First-principles data

Q: What does SevenNet-0+D3(BJ) (machine-learned potential) give for TiSn2Si3O12 (space group P2)?
A: The G_H is 15.64 GPa, the E_VRH is 38.22 GPa, the highest Γ-point phonon frequency of the simulation cell is 1024 cm-1, the ΔE_mix vs. P2 TiSiO4 and P2 SnSiO4 is -6.787 meV per atom, the ν_VRH is 0.222 and the v_L (polycrystal) is 3.569 km/s.

Task: estimate the MACE-MPA-0 (machine-learned potential) result for ordered PbTe0.5S0.5 (space group P4/mmm, No. 123).
Answer: G_H 20.94 GPa, E_VRH 53.69 GPa, ΔE_mix vs. Fm-3m PbS and Fm-3m PbTe 79.63 meV per atom, ν_VRH 0.282, v_L (polycrystal) 3.032 km/s and isotropic aggregate V_S 1.671 km/s

Task: estimate the DFT (PBEsol) result for ordered Sn0.5Si0.5O2 (space group Cmmm, No. 65).
Answer: G_H 128.6 GPa and E_VRH 327.8 GPa

Task: estimate the PET-MAD-S 1.6 (machine-learned potential) result for ordered Hf0.6Zr0.4N (space group Immm, No. 71).
Answer: G_H 129.8 GPa, E_VRH 325.3 GPa and ν_VRH 0.253

Task: estimate the PET-OMat-S (machine-learned potential) result for CoCuGe2 (space group Pmn21).
Answer: G_H 38.78 GPa and E_VRH 105.0 GPa

Task: estimate the MACE-MPA-0 (machine-learned potential) result for ordered Ba0.5Sr0.5Hf0.5Ti0.5O3 (space group F-43m, No. 216).
Answer: G_H 97.52 GPa, E_VRH 244.6 GPa, highest Γ-point phonon frequency of the simulation cell 780.2 cm-1, ν_VRH 0.254, v_L (polycrystal) 6.649 km/s and isotropic aggregate V_S 3.818 km/s

Task: estimate the EAM (force field) result for MoW6 (space group C2/m, No. 12).
Answer: G_H 154.0 GPa, E_VRH 394.9 GPa, ν_VRH 0.282, v_L (polycrystal) 5.322 km/s, isotropic aggregate V_S 2.930 km/s and elastic Debye temperature θ_D 387.0 K

Q: What does PET-OMat-S (machine-learned potential) give for ordered NiGe0.5Si0.5 (space group Pmc21, No. 26)?
A: The G_H is 56.16 GPa, the E_VRH is 149.5 GPa, the ν_VRH is 0.331, the v_L (polycrystal) is 5.627 km/s, the isotropic aggregate V_S is 2.827 km/s and the elastic Debye temperature θ_D is 402.6 K.

Q: What does PET-OMat-S+D3(BJ) (machine-learned potential) give for ordered Si1.5Ge1.5N4 (space group C2, No. 5)?
A: The G_H is 126.9 GPa, the E_VRH is 320.2 GPa, the highest Γ-point phonon frequency of the simulation cell is 914.7 cm-1, the ΔE_mix vs. I-43d Ge3N4 and I-43d Si3N4 is 1.499 meV per atom, the ν_VRH is 0.262 and the Vickers hardness (empirical model) is 19.16 GPa.

Q: What does GFN1-xTB (tight binding) give for ordered GaP0.5Sb0.25As0.25 (space group I-4, No. 82)?
A: The G_H is 31.48 GPa, the E_VRH is 80.95 GPa, the highest Γ-point phonon frequency of the simulation cell is 311.1 cm-1, the ν_VRH is 0.286, the Vickers hardness (empirical model) is 4.753 GPa and the v_L (polycrystal) is 4.777 km/s.

Task: estimate the MACE-MPA-0 (machine-learned potential) result for rock salt sodium chloride (space group Fm-3m, No. 225).
Answer: G_H 13.94 GPa, E_VRH 34.17 GPa, elastic constant C11 42.83 GPa, elastic constant C12 9.70 GPa, elastic constant C44 12.42 GPa and ν_VRH 0.226
Experiment gives it a shear modulus of 14.7 GPa (halite, 298 K), a Young's modulus of 40.1 GPa, a C11 of 49.36 GPa (NaCl structure, single crystal, 298 K, adiabatic, ultrasonic), a C12 of 12.7 GPa (single crystal, 298 K, adiabatic), a C44 of 12.6 GPa (rock-salt, single crystal, 293 K) and a Poisson's ratio of 0.252 (rock salt, 297 K, Hill average from single-crystal constants, resonance).

Task: estimate the PET-OMat-S (machine-learned potential) result for BiCu3Sn2 (space group P-3m1, No. 164).
Answer: G_H 25.08 GPa, E_VRH 66.87 GPa, elastic constant C11 99.34 GPa, elastic constant C12 60.13 GPa, elastic constant C13 48.90 GPa and elastic constant C33 89.75 GPa

Q: What does PET-MAD-S 1.6 (machine-learned potential) give for ordered HgS0.2Se0.8 (space group R3m, No. 160)?
A: The G_H is 12.52 GPa, the E_VRH is 34.50 GPa, the elastic constant C11 is 69.17 GPa, the elastic constant C12 is 37.79 GPa, the elastic constant C13 is 34.29 GPa and the elastic constant C33 is 73.68 GPa.

Task: estimate the DFT (PBEsol) result for Al2GaN3 (space group Cmc21, No. 36).
Answer: G_H 114.7 GPa, E_VRH 288.1 GPa, ΔE_mix vs. P63mc AlN and P63mc GaN 2.500 meV per atom, ν_VRH 0.256, Vickers hardness (empirical model) 17.31 GPa and v_L (polycrystal) 9.062 km/s

Q: What does DFT (PBE) give for ordered Al0.5Ga0.5P (space group P-4m2, No. 115)?
A: The G_H is 47.85 GPa, the E_VRH is 119.9 GPa, the highest Γ-point phonon frequency of the simulation cell is 423.8 cm-1, the ΔE_mix vs. F-43m GaP and F-43m AlP is 2.082 meV per atom, the ν_VRH is 0.253 and the v_L (polycrystal) is 6.814 km/s.

Task: estimate the PET-OMat-S (machine-learned potential) result for Cl8K5MnNa (space group Immm, No. 71).
Answer: G_H 8.80 GPa, E_VRH 22.41 GPa, highest Γ-point phonon frequency of the simulation cell 189.7 cm-1, ΔE_mix vs. Fm-3m Na6MnCl8 and Fm-3m K6MnCl8 10.80 meV per atom, ν_VRH 0.273 and v_L (polycrystal) 3.797 km/s

Task: estimate the EAM (force field) result for Cu9Ni (space group P-6m2, No. 187).
Answer: G_H 48.75 GPa, E_VRH 131.2 GPa, elastic constant C11 228.3 GPa, elastic constant C12 124.2 GPa, elastic constant C13 76.55 GPa and elastic constant C33 261.7 GPa

Task: estimate the DFT (PBE) result for gallium(III) sulfide (space group R-3c, No. 167).
Answer: G_H 26.83 GPa, E_VRH 72.72 GPa, elastic constant C11 137.5 GPa, elastic constant C12 76.77 GPa, elastic constant C13 45.81 GPa and elastic constant C33 144.1 GPa

Task: estimate the SevenNet-l3i5 (machine-learned potential) result for ordered Sn0.5Ge0.125Si0.375 (space group Pm, No. 6).
Answer: G_H 22.24 GPa, E_VRH 59.30 GPa, ν_VRH 0.333 and Vickers hardness (empirical model) 3.358 GPa

Q: What does PET-OMat-S (machine-learned potential) give for PtInGa (space group F-43m)?
A: The G_H is 21.41 GPa, the E_VRH is 59.26 GPa, the elastic constant C11 is 114.0 GPa, the elastic constant C12 is 70.65 GPa, the elastic constant C44 is 21.23 GPa and the ν_VRH is 0.384.

Task: estimate the PET-OMat-S (machine-learned potential) result for C3Hf2V (space group Immm, No. 71).
Answer: G_H 169.9 GPa, E_VRH 412.8 GPa, highest Γ-point phonon frequency of the simulation cell 685.9 cm-1, ΔE_mix vs. Fm-3m HfC and Fm-3m VC 102 meV per atom, ν_VRH 0.215 and v_L (polycrystal) 6.589 km/s

Q: What does SevenNet-0 (machine-learned potential) give for AlInO3 (space group R32, No. 155)?
A: The G_H is 74.65 GPa, the E_VRH is 196.7 GPa, the elastic constant C11 is 305.8 GPa, the elastic constant C12 is 154.1 GPa, the elastic constant C13 is 111.6 GPa and the elastic constant C33 is 261.7 GPa.

Q: What does PET-MAD-S 1.6 (machine-learned potential) give for Ge4PbSiSn2 (space group Pm, No. 6)?
A: The G_H is 28.96 GPa, the E_VRH is 73.51 GPa, the highest Γ-point phonon frequency of the simulation cell is 342.7 cm-1, the ΔE_mix vs. Pm SnSiGe2 and Pm SnPbGe2 is 35.84 meV per atom, the ν_VRH is 0.269 and the v_L (polycrystal) is 4.011 km/s.

Task: estimate the PET-OMAD-S (machine-learned potential) result for BaLi4N2 (space group I41/amd, No. 141).
Answer: G_H 23.05 GPa, E_VRH 60.16 GPa, elastic constant C11 112.7 GPa, elastic constant C12 1.11 GPa, elastic constant C13 32.73 GPa and elastic constant C33 108.4 GPa